When nitrogen substituting for oxygen together with added hydrogen near the amorphous SiO2/amorphous InGaZnO4 interface (1.3 Å into the amorphous SiO2 from interface 1) is calculated with HSE06 (remark: one site in one model; shallow levels aren't counted; the passivant doesn't stay bonded at the defect), the stable charge state q at E_F = E_V (amorphous InGaZnO4) is 1 e and the thermodynamically stable charge state for E_F at the a-InGaZnO4 CBM is 0.00 e.
When silicon substituting for gallium near the interface of amorphous Al2O3 on amorphous InGaZnO4 (0.3 Å into the amorphous InGaZnO4 from interface 2, at a site bonded to 5 O) is calculated with HSE06 (remark: one site in one model; shallow levels aren't counted), the stable charge state q at E_F = E_V (amorphous InGaZnO4) is 3 e and the thermodynamically stable charge state for E_F at the a-InGaZnO4 CBM is 1 e.